Ag8Hg16In7IrSe32 [P1]
functional: r2SCAN+rVV10
net magnetization: 0.00 μB per atom

Ca4Pd3Cu [Pmm2]
functional: revTPSS
net magnetization: 0.00 μB per atom

trigonal W$_2$Zn$_2$Ag$_2$O$_9$ [P-3c1, no. 165]
functional: HSE06
net magnetization: 0.00 μB per atom

orthorhombic GaY$_2$Si [Amm2, no. 38]
functional: r2SCAN
net magnetization: 0.00 μB per atom

triclinic VZr$_{11}$O$_{24}$ [P1, no. 1]
functional: HSE06
remark: the magnetic order is undecided
net magnetization: 0.03 μB per atom

Ba2MgOsO6 [Fm-3m]
functional: r2SCAN
net magnetization: 0.20 μB per atom

tetragonal SnZn$_2$Hf [P4/mmm, no. 123]
functional: r2SCAN+rVV10
net magnetization: 0.00 μB per atom

cubic zirconium dodecaboride [Fm-3m, no. 225]
functional: PBEsol
net magnetization: 0.00 μB per atom